crystal, space group, case, method, remark, result
Ti₆CoSb₂, "P6̄2m, hexagonal", "neutral point defect V_Sb, calculated in a cell of 27 atoms", PBEsol, -, N(E) within ~0.4 eV of E_F 1.169 states/eV per atom
Cr, "Pm3̄n, cubic", "point defect Mo_Cr (14-fold site), site fraction 1/32", r2SCAN, -, substitution energy E_sub 0.44 eV
Zr₄AsN₃, "Pm3̄m, cubic", -, r2SCAN, doubtful: the cell and its end members may not have kept one structure, mixing energy relative to ZrN and ZrAs in the Fm3̄m structure 510.3 meV atom⁻¹
Mg5PbGe6O18, P1, middle pair, HSE06, -, computed largest spacing between adjacent energy levels near the Fermi level 3.458 eV; computed energy gap between occupied and unoccupied states 3.458 eV
Sr2CuGe2O7, P-421m, "(100) surface, 12.4 Å film", r2SCAN+D3(BJ), -, ionization energy 4.72 eV
Mg3PtGa3Ge2, P-62m, "As substituting for Ge, 8.33% As", GAM, doubtful, N(E) within ~0.4 eV of E_F 0.313 states/eV per atom
MgSeO₄(100) surface, "I4̄, tetragonal", 5.4 Å thick film, PBEsol, -, average nearest-neighbor distance 1.698 Å; slab thickness between the outermost nuclei 4.484 Å; minimum atomic pair distance r_min 1.608 Å
Y8SbAs3Te4, R-3m, "neutral Y interstitial, 32-atom cell, from the pure elements", PBEsol, -, ΔE_f 4.45 eV
BaCaHf2O6, Imm2, "N substituting for O (site 2 of 3), 1 in 18", BEEF-vdW, doubtful: it includes the strain energy of another functional's geometry, substitution energy E_sub 5.51 eV
YPd, P21/m, -, r2SCAN, -, mean atomic volume 22.4 Å³/atom
Al5P3As2, C2, "neutral As vacancy, 30-atom cell", mTASK, -, total magnetic moment per cell 0.994 Bohr magnetons; largest single-site spin moment (m_max) 0.070 Bohr magnetons
zircon-type LuVO4, I41/amd, "La substituting for Lu, 1 in 6", HSE06, -, substitution energy E_sub 0.18 eV
MgCd₃Hg₃S₇, "P1, triclinic", "point defect Al_Hg (site 1 of 3), site fraction 1/6", SCAN+rVV10, doubtful: it includes the strain energy of another functional's geometry, substitution energy E_sub -1.86 eV
ZnAl2O4 spinel, Fd-3m, "Zr substituting for Zn, 1 in 8", AM05, doubtful: it includes the strain energy of another functional's geometry, substitution energy E_sub 2.01 eV
BaMgAsH, P4/nmm, "neutral H interstitial, 32-atom cell, from the pure elements", HSE06, doubtful: it includes the strain energy of another functional's geometry, ΔE_f 1.40 eV
Bi5SbS3Te6, -, sheet, r2SCAN, doubtful, electron affinity (EA) 4.36 eV
Rb₂AgRhCl₆, -, "(10-10) film, ~12 Å thick, indexed on the ordered crystal's axes, outermost Rb replaced by K", PBEsol, -, ionization energy 5.03 eV
CdHg₇S₃Te₅, "P1, triclinic", "neutral point defect V_Hg (site 4 of 7), 32-atom cell, μ_i = μ_i(pure element)", r2SCAN+D3(BJ), doubtful: it includes the strain energy of another functional's geometry, ΔE_f 1.83 eV
tetragonal PbTiO₃, -, -, r2SCAN+rVV10, -, computed largest spacing between adjacent energy levels near the Fermi level 2.040 eV; computed energy gap between occupied and unoccupied states 2.040 eV
LaFeAl₂O₆, "R3, rhombohedral", "neutral point defect Fe_Al (site 2 of 2), 40-atom cell, μ_i = μ_i(pure element)", r2SCAN, not the ground state, ΔE_f 4.41 eV
Ag₃AuGeSb₃, "P4/mmm, tetragonal", -, r2SCAN, -, mean atomic volume 22.7 Å³/atom
Y₄S₃O₄, "Amm2, orthorhombic", "neutral point defect V_Y (site 3 of 3), calculated in a cell of 33 atoms", LDA, -, total magnetic moment per cell 0.932 Bohr magnetons; largest single-site spin moment (m_max) 0.232 Bohr magnetons
Ta₈Pt, "Fmmm, orthorhombic", "point defect W_Ta (next to 8 Ta), site fraction 1/32", HSE06, -, N(E) within ~0.4 eV of E_F 0.663 states/eV per atom
Ta₂RuN₃(101̄0) surface, "P6̄2m, hexagonal", 17.7 Å thick film, r2SCAN+SOC, -, WF 4.76 eV
Sc₂MoO₆(001) surface, "P4₂/mnm, tetragonal", 9.3 Å thick film, HISS, -, computed energy gap 3.79 eV
ordered ZnS₀.₁Te₀.₉, "P1, triclinic", "neutral point defect V_Te (site 6 of 9), 40-atom cell, μ_i = μ_i(pure element)", MACE-MPA-0 (machine-learned potential), -, ΔE_f 2.84 eV
U₂N₂Te(101) surface, "I4/mmm, tetragonal", 11.0 Å thick film, MACE-MPA-0 (machine-learned potential), -, surface energy σ 1.10 J/m^2
Ti3Ni, Pm-3n, "Co substituting for Ni, 1 in 8", HSE06, -, substitution energy E_sub 0.93 eV
TiRuCoAl(110) surface, "F4̄3m, cubic", 6.3 Å thick film, r2SCAN, -, average nearest-neighbor distance 2.482 Å; slab thickness between the outermost nuclei 4.362 Å; minimum atomic pair distance r_min 2.409 Å
In₄GaAs₃N₂, "C2/m, monoclinic", -, PET-MAD-S 1.6 (machine-learned potential), -, mean atomic volume 18.5 Å³/atom
ordered HfS₀.₅Se₁.₅, "Pmn2₁, orthorhombic", "sheet, N = 3 layers", optB88-vdW, -, reciprocal of the direction-averaged inverse hole effective mass 0.195 m0
double perovskite Sr₂AlTaO₆, "Fm3̄m, cubic", "point defect Bi_Sr, site fraction 1/8", GW (G₀W₀@HSE06), -, computed largest spacing between adjacent energy levels near the Fermi level 2.950 eV; computed energy gap between occupied and unoccupied states 2.403 eV